Simulation summary

GLLB-SC run on NaSrP (P-62m) finished: computed minimum direct energy gap = 3.062 eV
r2SCAN+rVV10 run on WMo3Se8 (Pmm2), -1.5% biaxial strain in the (010) plane finished: volume per atom = 20.3 Å^3/atom
LDA run on LuInTa2O8 (P2), +1.5% biaxial strain in the (001) plane finished: volume per atom = 12.1 Å^3/atom
PET-OMAD-S (machine-learned potential) run on AuInSe2, sheet (remark: without LO-TO splitting) finished: highest-frequency Γ mode without LO–TO splitting = 208 cm⁻¹